Calculated properties

| Formula | Space group | Method | Remark | Energy of mixing from Rb4PtAs2 and Rb4PtP2 in the R-3m structure [meV/atom] |
|---|---|---|---|---|
| Rb8Pt2AsP3 | Cm, No. 8 | WC | doubtful: it includes the strain energy of another functional's geometry | -0.271 |